{"formula": "HfSe₂", "sg": "Pa3̄", "xc": "r2SCAN meta-GGA", "remark": "doubtful: it includes the strain energy of another functional's geometry", "energy relative to the 1T phase [meV/atom]": 311.6}